DFT results

Ba₂LaAgTi₄O₁₂ (I4/mmm, no. 139) by HSE => net magnetization 0.00 μB/atom
NaLi₂C₁₂ (P6/mmm, no. 191) by r²SCAN => net magnetization 0.00 μB/atom
Re4PS8Br2 (P-1) by vdW-DF-cx => net magnetization 0.00 μB/atom
V₃GeC (Cmcm, no. 63) by r²SCAN => net magnetization 0.00 μB/atom
scandium oxyiodide (I4/m, no. 87) by r2SCAN+rVV10 => net magnetization 0.00 μB/atom
VRuIr6 (P4332) by r²SCAN => net magnetization 0.00 μB/atom
WTc₂H (Immm, no. 71) by vdW-DF-cx => net magnetization 0.00 μB/atom
SnC2NH8I3 (P1) by optB86b-vdW => net magnetization 0.00 μB/atom